Formula  Symmetry  Case  Functional  Remark  Result
reaction IrCl(CO)3* → IrCl(CO)2* + CO* on Si-terminated IrSi(011) (axes b < a < c) precovered with 7.6 CH3 per nm²  -  1.57 nm² cell  rev-vdW-DF2  this method missed its lab check on clean surfaces' barriers; the layer rearranges into a higher form than its reference, and a lower one may exist; it binds differently on the clean surface  difference in gas-referenced transition-state energy between the covered and clean surfaces (covered − clean) 3.15 eV
Cl-exchanged hydroxylated monoclinic HfO2(-111) slab with 2.3 terminal and 2.3 bridging OH nm⁻² and 0.8 Cl nm⁻² in place of OH  -  recoil ejection of Hf from the surface, kick along the outward normal to the Hf atom, which has 6 Hf-O and 1 Hf-Cl bonds to the surface and lies 1.91 Å below the highest atom, 1.31 nm² cell at 0 K, one trajectory after a recoil of 23.75 eV, the departing fragment being the kicked atoms with any ligands that hung on them, less any that have broken away  r2SCAN molecular dynamics  -  drag-back force on the escaping fragment at 10.3 fs 6.27 eV/Å; drag-back force on the escaping fragment at 20.8 fs 7.64 eV/Å; drag-back force on the escaping fragment at 32.8 fs 7.95 eV/Å; drag-back force on the escaping fragment at 46.3 fs 8.38 eV/Å; drag-back force on the escaping fragment at 64.3 fs 8.06 eV/Å; drag-back force on the escaping fragment at 86.8 fs 5.85 eV/Å
amorphous InGaO_x (In/Ga = 2/1)  -  Ga atom (bonded to 4 O; 2.96 Å from the defect) at an O vacancy holding two H (charge 0; as two H on metals; the missing O was bonded to 2 In and 2 Ga; nearest metals Ga at 2.0 Å, Ga at 2.0 Å, In at 2.6 Å, In at 2.6 Å and Ga at 3.5 Å)  HSE06 on r2SCAN geometries  such values missed their lab check; a learned potential made the glass  C_Q (e²qQ/h) of ⁷¹Ga 24.0 MHz
substitutional Sn (on Ti) at the (113) twin interface in Strukturbericht C54 TiSi2  -  2.79 solute atoms per nm², with a the shortest axis and c the longest  PBEsol + Landauer transport  the same calculation in r2SCAN missed its lab check on pure metals' clean boundaries; may not be converged  increase in resistance-area product over the clean boundary 0.91 fΩ m²; specific resistance (resistance × area) 2.57 fΩ m²; R̄ 60.6 %; area-normalized Landauer conductance 0.2361 ×10¹⁵ S/m²
wurtzite gallium nitride  P63mc, #186  calcium–indium complex (CaGa–InGa), charge +1, spin 1, about Cs symmetry, nucleus: N with 3 Ga at 1.96 to 1.99 Å and 1 Ca at 2.26 Å, with the most spin, mean of 2 alike  r2SCAN on HSE06 geometries  -  ¹⁴N nuclear quadrupole coupling constant 2.11 MHz; ∫(ρ↑ − ρ↓) dV over the atom's Voronoi cell 0.567 electrons
amorphous 1:1:2 indium-gallium-zinc oxide  -  Ga atom (bonded to 4 O; to 5 O without the defect; 3.18 Å from the defect) at interstitial H (charge -1; as H on metal; nearest metals Zn at 1.7 Å, Ga at 1.7 Å, Zn at 2.6 Å, Ga at 3.2 Å and In at 3.3 Å)  HSE06 on r2SCAN geometries  such values missed their lab check; a learned potential made the glass; usually not the lowest form at this charge; includes a lasting rearrangement of the glass  C_Q (e²qQ/h) of ⁷¹Ga 16.0 MHz
fluorinated ZnO(10-10) surface of wurtzite, 11.9 F per nm²  -  surface Zn atom (bonded to H, 2 F and 2 O; 0.9 Å below the adsorbate-free surface's top heavy atom) beside reacted B2H6 (rearranged), coverage 0.75 per nm²  PBEsol ΔSCF on r2SCAN+rVV10 geometries  its lab check passed, but had no case like this; the surface is metastable, as it has a lower form; its calibration, in a metal, may not carry over; other products may be lower  Zn 2p3/2 BE (vs. E_vac of the adsorbate-free surface, one-point calibration to experiment) 1028.29 eV
wurtzite AlN  P63mc  B on Al's site next to interstitial H, charge 0, spin 1/2, about Cs symmetry, nucleus: Al with 4 N at 1.89 to 1.93 Å, 3.13 Å from the atom with the most spin, mean of 2 alike  PBEsol on HSE06 geometries  this charge is never the stable one  quadrupole coupling constant CQ(²⁷Al) 1.91 MHz; ∫(ρ↑ − ρ↓) dV over the atom's Voronoi cell 0.014 electrons
aq. reaction producing Si(OH)4 + SbH3 from H2O + Si(OH)3(SbH2)  -  undissociated molecules at 1 mol/L in pure water, no explicit solvent  ωB97M-V/SMD//B3LYP-D4  checked against only a few measurements  G(products) − G(reactants) at 25 °C -97.0 kJ/mol; electronic reaction energy ΔE -80.9 kJ/mol
monoclinic zirconia  -  gallium–hafnium complex (GaZr–HfZr), charge 0, spin 1/2, about C1 symmetry, nucleus: O with 1 Ga at 1.91 Å and 2 Zr at 2.03 to 2.15 Å, 2.74 Å from the atom with the most spin  r2SCAN on HSE06 geometries  a lower, rearranged state exists  ¹⁷O quadrupole coupling constant -2.05 MHz; ∫(ρ↑ − ρ↓) dV over the atom's Voronoi cell 0.030 electrons
a layer of atomic O on the TiN(100) surface  -  9.8 O atoms/nm²  RPBE on rescaled rev-vdW-DF2 geometries  the same calculation in rev-vdW-DF2 missed its lab check on pure metals; metastable, as a structure with a displaced host atom lies over 1 eV lower  E_ads per O atom vs. gas-phase H2O − H2, negative when exothermic 0.66 eV
SiCl2(CH3)2* fragmentation step giving SiCl2CH3* + CH3* on an Ni(111) slab  -  -  RPBE//rev-vdW-DF2  not checked against measurements  reaction energy with each species adsorbed separately 0.09 eV